## WOCl₄(g) + 2 Al(CH₃)₃(g) -> W(s) + 2 Al(CH₃)Cl₂(g) + CO(g) + 3 CH₄(g)
ωB97M(2) with measured sublimation enthalpies results
remark: the same calculation in ωB97M-V missed its lab check
reaction enthalpy at 298 K: -3.67 eV

## reaction Co(Me-amd)2(g) + 5/7 Si2H6(g) → Co(s) + 10/7 [CH3][N]1[SiH]2[N]([CH3])[C]12[CH3](g) + 8/7 CH2NH(g) + 8/7 CH4(g), Me-amd: N,N'-dimethylacetamidinate
ωB97M(2) with measured sublimation enthalpies results
remark: the same calculation in ωB97M-V missed its lab check
reaction enthalpy at 298 K: 0.03 eV

## reaction Ti(CH3)2Cp2(g) + 6 Al(CH3)2Cl(g) + 13/2 H2(g) → Al3Ti(s) + 3 Al(CH3)Cl2(g) + 2 CpH(g) + 11 CH4(g)
CCSD(T) with measured sublimation enthalpies and rev-vdW-DF2's formation energy of the solid results
reaction enthalpy at 298 K: -5.55 eV

## reaction Co(acac)2(g) + Si2H6(g) → CoSi2(s) + 6/5 CH2CCCCH2(g) + 4 CO(g) + 38/5 H2(g), acac: acetylacetonate
ωB97M(2) with measured sublimation enthalpies and rev-vdW-DF2's formation energy of the solid results
remark: the same calculation in ωB97M-V missed its lab check
reaction enthalpy at 298 K: 7.27 eV

## reaction Cu(P(CH3)3)Cp(g) + 1/2 H2(g) → Cu(s) + CpH(g) + P(CH3)3(g)
ωB97M-V with measured sublimation enthalpies results
remark: this method missed its lab check
reaction enthalpy at 298 K: -0.25 eV

## reaction Ir(CH2CHCH2)(CO)3(g) + 6 N2O(g) → Ir(s) + 3 CO2(g) + 3 CO(g) + 5/2 H2(g) + 6 N2(g)
ωB97M-V with measured sublimation enthalpies results
remark: this method missed its lab check
reaction enthalpy at 298 K: -17.12 eV

## reaction MoH2Cp2(g) + 2 SiH4(g) → MoSi2(s) + 10/3 CH3CCH(g) + 10/3 H2(g)
ωB97M-V with measured sublimation enthalpies and rev-vdW-DF2's formation energy of the solid results
remark: this method missed its lab check
reaction enthalpy at 298 K: 1.65 eV

## reaction Ni(tmeda)Cl2(g) + HCOOH(g) → Ni(s) + tmeda(g) + CO2(g) + 2 HCl(g), tmeda: tetramethylethylenediamine
CCSD(T) with measured sublimation enthalpies results
reaction enthalpy at 298 K: 1.35 eV

## reaction Al(CH3)3(g) + RuO4(g) → RuAl(s) + 3/2 C2H6(g) + 2 O2(g)
CCSD(T) with measured sublimation enthalpies and rev-vdW-DF2's formation energy of the solid results
reaction enthalpy at 298 K: 0.08 eV

## reaction Ru(acac)3(g) + 23/2 O3(g) → Ru(s) + 15 CO2(g) + 21/2 H2O(g), acac: acetylacetonate
ωB97M(2) with measured sublimation enthalpies results
remark: the same calculation in ωB97M-V missed its lab check
reaction enthalpy at 298 K: -96.19 eV

## the reaction Ti(C6H6)2(g) + 2 SiHCl3(g) → TiSi(s) + 2 C6H6(g) + SiCl4(g) + 2 HCl(g)
ωB97M(2) with measured sublimation enthalpies and rev-vdW-DF2's formation energy of the solid results
remark: the same calculation in ωB97M-V missed its lab check
reaction enthalpy at 298 K: -0.12 eV

## reaction Mo(C₆H₆)₂(g) + 6 NH₃(g) → Mo(s) + C₆H₆(g) + 6 HCN(g) + 9 H₂(g)
CCSD(T) with measured sublimation enthalpies results
reaction enthalpy at 298 K: 8.49 eV

## reaction Ni(acac)2(g) + 2 SiH2Cl2(g) → NiSi(s) + 2 Hacac(g) + SiCl2(g) + 2 HCl(g), Hacac: acetylacetone (enol), acac: acetylacetonate
ωB97M(2) with measured sublimation enthalpies and rev-vdW-DF2's formation energy of the solid results
remark: the same calculation in ωB97M-V missed its lab check
reaction enthalpy at 298 K: 1.98 eV